First-principles data

Calculations on a Ta_Y center (site 1 of 2) in cubic Y₂O₃ (1 of 16 replaced) with DFT (LDA) (remark: doubtful: it includes the strain energy of another functional's geometry) yield a substitution energy of 5.01 eV.
Calculations on NaLiO2 in Cm with RPA@r2SCAN (remark: doubtful: the cell and its end members may not have kept one structure) yield an enthalpy of mixing ΔH_mix from the C2/m end members LiO and NaO of 6.235 meV per atom.
With DFT (r2SCAN), we obtain for a Bi_Sc center in CrB-type ScSi (x_Bi = 25%) an a-axis length of 4.086 Å, a unit cell dimension b of 10.39 Å, a cell length c of 3.712 Å, an average distance from the dopant site to its 7 nearest neighbors of 3.022 Å and a relative change in volume per atom of 8.916 %.
With SevenNet-0 (machine-learned potential), we obtain for cubic Ru2 Sc1 Zr1 in Fm3̄m, #225 an average volume per atom of 17.1 Å^3/atom.
Calculations on the (112̄0) face of trigonal Bi1 H1 Sr1 Zn1 in P3m1, #156 (film thickness 6.7 Å) with r2SCAN+D4 yield a valence band maximum below the vacuum level of 4.32 eV.
With DFT (r2SCAN), we obtain for a neutral Mg vacancy (next to 12 Mg) in Mg7Sc in I4/mmm (72-atom cell, Mg-rich) a formation enthalpy of 1.06 eV.
With BLYP+D3, we obtain for Li4SrAs2 in R-3m a computed largest spacing between adjacent energy levels near the Fermi level of 1.070 eV and a computed gap between the highest occupied and lowest unoccupied levels of 1.070 eV.
With DFT (r2SCAN), we obtain for tetragonal Ca1 Pd1 Y2 in P4/mmm, #123 an a-axis length of 3.577 Å, a cell length c of 9.265 Å, a mass density of 4.544 g/cm3, a mean nearest-neighbour (NN) spacing of 3.156 Å and a min. internuclear distance of 3.016 Å.
Calculations on Ta2Nb2C5 in Cm with DFT (PBEsol) yield an electronic density of states near the Fermi level (within about 0.4 eV) of 0.393 states/eV per atom and an enthalpy of mixing ΔH_mix from the I4/m end members Ta₄C₅ and Nb₄C₅ of 0.255 meV per atom.
With r2SCANh, we obtain for monoclinic Al1 Ga3 Hg2 Se4 Te4 in C2, #5 a computed VBM–CBM gap of 1.60 eV.
Calculations on a neutral v_V center (site 1 of 3) in trigonal C2 In2 Ti1 V3 in P3m1, #156 (periodic cell with 32 atoms) with hybrid DFT (HSE06) yield an electronic density of states near the Fermi level (within about 0.4 eV) of 0.395 states/eV per atom.
Calculations on the (010) face of orthorhombic Au3 K1 Sn3 in Pmmn, #59 (film thickness 11.5 Å) with DFT (PBEsol) yield a surface energy per unit area of 0.62 J/m^2.
Calculations on a Sb_S center (site 1 of 4) in trigonal Hf2 Nb1 S8 Zr1 in P3̄m1, #164 (1 of 24 replaced) with rVV10 yield a substitution energy of 3.28 eV.
With DFT (r2SCAN), we obtain for the (0001) face of ilmenite-type NaMnCl₃ (film thickness 12.3 Å) a valence band maximum below the vacuum level of 7.09 eV.
With AM05, we obtain for a Cd_Al center (site 1 of 5) in rhombohedral Al5 P1 Sb4 in R3m, #160 (1 of 20 replaced) a computed largest spacing between adjacent energy levels near the Fermi level of 0.655 eV and a computed gap between the highest occupied and lowest unoccupied levels of 0.000 eV.
Calculations on a neutral Znᵢ center in rhombohedral Ga1 In1 O4 Zn1 in R3m, #160 (periodic cell with 28 atoms) with DFT (r2SCAN) yield a largest displacement magnitude among host-lattice atoms of 0.755 Å.
With DFT (PBEsol), we obtain for CaAuCuGe2 in I-4m2 an electronic density of states near the Fermi level (within about 0.4 eV) of 0.317 states/eV per atom.
With r2SCAN+SOC, we obtain for the (100) face of orthorhombic Pd3 Ta1 in Pmmn, #59 (film thickness 6.8 Å) (remark: doubtful: it includes the strain energy of another functional's geometry) a surface energy per unit area of 1.92 J/m^2.
With DFT (PBEsol), we obtain for a Pb_Al center in tetragonal Al1 In1 Te4 Zn1 in I4̄, #82 (1 of 5 replaced) a net spin magnetic moment per cell of 1 μB and a highest spin magnetic moment among all atomic sites of 0.104 μB.
With BEEF-vdW, we obtain for monoclinic S3 Se1 Zn4 in Cm, #8 a formation energy of -0.83 eV per atom.
With DFT (r2SCAN), we obtain for tetragonal Bi1 Br2 O2 Sm1 in P4mm, #99 a magnetization M of 0.83 μB/atom.
With hybrid DFT (HSE06), we obtain for monoclinic Br1 Ca1 I2 K1 in P2₁/m, #11 (remark: doubtful: it relaxed to a cell whose proportions differ from the given one's by over 8%) an average volume per atom of 44.1 Å^3/atom.
With hybrid DFT (HSE06), we obtain for cubic B1 Ru6 Ti2 in Fm3̄m, #225 an electronic density of states near the Fermi level (within about 0.4 eV) of 0.749 states/eV per atom.
With optB88-vdW, we obtain for Fe substituting for Ir in MoIr3 in P63/mmc (1 in 18) an electronic density of states near the Fermi level (within about 0.4 eV) of 0.646 states/eV per atom, a spin polarization ratio near the Fermi energy of 3.03 %, a net spin magnetic moment per cell of 0.951 μB and a highest spin magnetic moment among all atomic sites of 1.418 μB.